{"formula": "γ-MoC", "sg": "P-6m2", "xc": "TPSS", "volume [Å³ per atom]": 10.4}
{"formula": "AgMo", "sg": "R3̄m", "xc": "WC", "volume [Å³ per atom]": 16.0}
{"formula": "Co5O8", "sg": "F-43m", "xc": "DFT-r2SCAN", "volume [Å³ per atom]": 9.7}
{"formula": "CdAs₂", "sg": "Pna2₁", "xc": "MACE-MPA-0 (machine-learned potential)", "volume [Å³ per atom]": 28.3}